First-principles data

We ran PBE on B4N3P in Cm and found that its minimum optical phonon frequency ω_min at the Γ point (imaginary modes negative) is 312.6 1/cm.

We ran PBE on Ti2GaAl in Pmmm and found that its minimum optical phonon frequency ω_min at the Γ point (imaginary modes negative) is 144.5 1/cm.

When AgCuZn3 in P3m1 is calculated with PBE, the minimum optical phonon frequency ω_min at the Γ point (imaginary modes negative) is 52.11 1/cm.

We ran PET-MAD-S 1.6 (machine-learned potential) on ZrTiNbN3 in Imm2 and found that its minimum optical phonon frequency ω_min at the Γ point (imaginary modes negative) is 29.88 1/cm.